- Ca4Sb2Te (I-42d), (100) surface: r2SCAN+rVV10 surface energy 0.7 J/m²